{"formula": "CH3OH* → CH2OH* + H* step on an Ru(0001) slab with 1.9 chd per nm² already adsorbed", "case": "1.59 nm² cell, chd: 1,3-cyclohexadiene", "xc": "r2SCAN+rVV10//rev-vdW-DF2", "remark": "the same calculation in rev-vdW-DF2 missed its lab check on clean surfaces' barriers; any barrier to entering the layer is left out", "transition-state energy referenced to the vapor-phase reactant [eV]": 0.17}
{"formula": "reaction Sc(Me-amd)Cp2* → Sc(CH3NC(CH3)NCH2)Cp2* + H* on Sc/Si-terminated ScSi(010) (axes c < a < b)", "case": "Me-amd: N,N'-dimethylacetamidinate", "xc": "r2SCAN+rVV10//rev-vdW-DF2", "remark": "the same calculation in rev-vdW-DF2 missed its lab check; further bonds break past the saddle", "transition-state energy referenced to the vapor-phase reactant [eV]": -1.53}
{"formula": "surface reaction W(CH3)6(a) → W(CH2)(CH3)5(a) + H(a) on the Si termination of tetragonal WSi2(112) in the presence of 7.2 preadsorbed H atoms per nm²", "case": "1.24 nm² cell", "xc": "r2SCAN+rVV10//rev-vdW-DF2", "remark": "the same calculation in rev-vdW-DF2 missed its lab check on clean surfaces' barriers; any barrier to entering the layer is left out; only an estimate, as no saddle converged", "transition-state energy referenced to the vapor-phase reactant [eV]": 0.05}
{"formula": "reaction NiCp(NO)* → Ni(NO)* + (Cp)* on Al/Ni-terminated NiAl(110) precovered with 10.7 H per nm²", "case": "0.94 nm² cell", "xc": "rev-vdW-DF2", "remark": "this method missed its lab check on clean surfaces' barriers; the barrier may be too high, as the path starts above the reactants' lowest state; the saddle has no imaginary mode on a rigid slab; the layer rearranges into a higher form than its reference, and a lower one may exist", "transition-state energy referenced to the vapor-phase reactant [eV]": 1.46}
{"formula": "the reaction HCHO* → CH2* + O* on Ir(111) precovered with 7.8 Cl per nm²", "case": "1.03 nm² cell", "xc": "RPBE//rev-vdW-DF2", "remark": "the barrier may be too high, as the path starts above the reactants' lowest state; the search may have missed a lower arrangement of the layer; a lower path, on which other bonds change too, may exist", "transition-state energy referenced to the vapor-phase reactant [eV]": 3.08, "transition-state energy relative to that on the clean surface, both referenced to the gas phase [eV]": 2.36}
{"formula": "Ni(CH2CHCH2)2* dissociation to Ni(CH2CHCH2)(CH2CHCH)* + H* on the (111) face of Si-terminated NiSi2 carrying 5.2 CH2CHCH2 per nm²", "case": "1.15 nm² cell", "xc": "rev-vdW-DF2", "remark": "this method missed its lab check on clean surfaces' barriers; the layer has a lower arrangement that the search missed; the layer rearranges into a higher form than its reference, and a lower one may exist; the search may have missed a lower arrangement of the layer; any barrier to entering the layer is left out", "transition-state energy referenced to the vapor-phase reactant [eV]": 1.21}
{"formula": "reaction Si2H6* → 2 SiH3* on Si-terminated C54-TiSi2(111) precovered with 15.4 F per nm²", "case": "1.36 nm² cell", "xc": "r2SCAN+rVV10//rev-vdW-DF2", "remark": "the same calculation in rev-vdW-DF2 missed its lab check on clean surfaces' barriers; the layer has a lower arrangement that the search missed; the surface itself rearranges; counts from the reactant's rearranged layer; the top may be too high, as its layer is in a higher form than the reactant's; may include a further rebuilding of the surface; only an estimate, as no saddle converged", "transition-state energy referenced to the vapor-phase reactant [eV]": 2.80}
{"formula": "surface reaction CH3CH(CH3)OH(ads) → CH3CH(CH3)O(ads) + H(ads) on Cp-covered Mo(110) (2.3 Cp nm⁻²)", "case": "1.75 nm² cell", "xc": "rev-vdW-DF2", "remark": "this method missed its lab check on clean surfaces' barriers; any barrier to entering the layer is left out", "transition-state energy referenced to the vapor-phase reactant [eV]": -0.58}
{"formula": "AlH(CH3)2* dissociation to Al(CH3)2* + H* on the (110) face of Al-terminated Al3Ti carrying 3.6 CH3CH(CH3)O per nm²", "case": "1.4 nm² cell", "xc": "optB88-vdW//rev-vdW-DF2", "remark": "the same calculation in rev-vdW-DF2 missed its lab check on clean surfaces' barriers; the layer rearranges into a higher form than its reference, and a lower one may exist; the barrier may be too low, as DFT didn't follow the whole path", "transition-state energy referenced to the vapor-phase reactant [eV]": -0.03}
{"formula": "reaction NbH3Cp2* → NbH2Cp2* + H* on Si-terminated NbSi2(10-12) precovered with 4.9 I per nm²", "case": "2.05 nm² cell", "xc": "RPBE//rev-vdW-DF2", "remark": "the surface itself rearranges; any barrier to entering the layer is left out", "transition-state energy referenced to the vapor-phase reactant [eV]": 1.36}
{"formula": "reaction Sc(N(CH3)2)3* → Sc(N(CH3)2)2* + N(CH3)2* on Al/Sc-terminated Al3Sc(111) precovered with 15.3 Al per nm²", "case": "2.03 nm² cell", "xc": "rev-vdW-DF2", "remark": "this method missed its lab check on clean surfaces' barriers; the surface itself rearranges; only an estimate, as no saddle converged", "transition-state energy referenced to the vapor-phase reactant [eV]": -3.56, "transition-state energy relative to that on the clean surface, both referenced to the gas phase [eV]": -1.54}
{"formula": "the reaction SiH3Cl* → SiH3* + Cl* on Ru/Si-terminated CsCl-type RuSi(110) precovered with 12.3 F per nm²", "case": "0.97 nm² cell", "xc": "RPBE//rev-vdW-DF2", "remark": "the layer has a lower arrangement that the search missed; the barrier may be far too high, as the path may not begin at the reactant's lowest pose; the surface itself rearranges; counts from the reactant's rearranged layer; the top may be too high, as its layer is in a higher form than the reactant's; may include a further rebuilding of the surface; only an estimate, as no saddle converged", "transition-state energy referenced to the vapor-phase reactant [eV]": 2.48}
{"formula": "H2* → 2 H* on cobalt/silicon-terminated CoSi(100) precovered with 8.5 chlorine atoms per square nanometre", "case": "1.17 nm² cell", "xc": "rev-vdW-DF2", "remark": "this method missed its lab check on clean surfaces' barriers; the surface itself rearranges; any barrier to entering the layer is left out", "transition-state energy referenced to the vapor-phase reactant [eV]": 0.10}
{"formula": "reaction Cu(P(CH3)3)(acac)* → Cu(P(CH3)3)* + acac* on Al-terminated θ-CuAl2(001) precovered with 1.6 acac per nm²", "case": "1.83 nm² cell, acac: acetylacetonate", "xc": "r2SCAN+rVV10//rev-vdW-DF2", "remark": "the same calculation in rev-vdW-DF2 missed its lab check on clean surfaces' barriers; the layer rearranges into a higher form than its reference, and a lower one may exist; any barrier to entering the layer is left out; only an estimate, as no saddle converged", "transition-state energy referenced to the vapor-phase reactant [eV]": -3.72}
{"formula": "the reaction MoO2Cl2* → MoO2Cl* + Cl* on Si-terminated Mo3Si(110) precovered with 17.7 Mo per nm²", "case": "1.35 nm² cell", "xc": "rev-vdW-DF2", "remark": "this method missed its lab check on clean surfaces' barriers", "transition-state energy referenced to the vapor-phase reactant [eV]": -7.31}
{"formula": "reaction Al(CH3CH(CH2)CH3)3* → Al(CH3CH(CH2)CH3)2* + CH3CH(CH2)CH3* on Al-terminated RuAl(100) precovered with 6.2 CO per nm²", "case": "1.61 nm² cell", "xc": "rev-vdW-DF2", "remark": "this method missed its lab check on clean surfaces' barriers; the barrier may be far too high, as the path may not begin at the reactant's lowest pose; the layer rearranges into a higher form than its reference, and a lower one may exist; any barrier to entering the layer is left out; only an estimate, as no saddle converged", "transition-state energy referenced to the vapor-phase reactant [eV]": -0.46}